First-principles data

La1 O4 Sr1 [Cm]; a test of r2SCAN's magnetic order (no splitting calculated) (remark: not an altermagnet); average altermagnetic spin splitting (HSE06) 0.000 eV
Mn1 O6 Sm2 Ti1 [P2₁/c]; HSE06; average altermagnetic spin splitting (HSE06) 0.0532 eV
Gd5Y3O12 [I212121]; a test of r2SCAN's magnetic order (no splitting calculated) (remark: not an altermagnet); average altermagnetic spin splitting (HSE06) 0.000 eV
Y3VO6 [R-3]; a test of r2SCAN+U's magnetic order (no splitting calculated) (remark: not an altermagnet); average altermagnetic spin splitting (HSE06) 0.000 eV
Bi2VO5 [Ama2]; a test of r2SCAN+U's magnetic order (no splitting calculated) (remark: not an altermagnet); average altermagnetic spin splitting (HSE06) 0.000 eV
farringtonite-type Co₃(PO₄)₂; a test of r2SCAN+U+rVV10's magnetic order (no splitting calculated) (remark: not an altermagnet); average altermagnetic spin splitting (HSE06) 0.000 eV
pyrochlore Lu2V2O7 [Fd-3m]; a test of r2SCAN+U's magnetic order (no splitting calculated) (remark: not an altermagnet); average altermagnetic spin splitting (HSE06) 0.000 eV
Gd3YO6 [R-3]; a test of r2SCAN's magnetic order (no splitting calculated) (remark: not an altermagnet); average altermagnetic spin splitting (HSE06) 0.000 eV
Ba2 Ce1 Mn1 O5 [Pnma]; HSE06; average altermagnetic spin splitting (HSE06) 0.003 eV
Ca2 Fe7 O11 [C2/m]; a test of r2SCAN's magnetic order (no splitting calculated) (remark: not an altermagnet); average altermagnetic spin splitting (HSE06) 0.000 eV